formula	system	theory	remark	¹⁷O NMR quadrupolar coupling parameter C_Q [MHz]
amorphous gallium-zinc oxide (5:1 Ga:Zn)	O atom (bonded to 3 Ga; 3.11 Å from the defect) at interstitial H (charge +1; as a hydroxyl; nearest metals Ga at 2.4 Å, Ga at 2.5 Å, Ga at 2.9 Å, Ga at 3.0 Å and Ga at 3.0 Å)	HSE06 on r2SCAN geometries	such values missed their lab check; a learned potential made the glass	4.94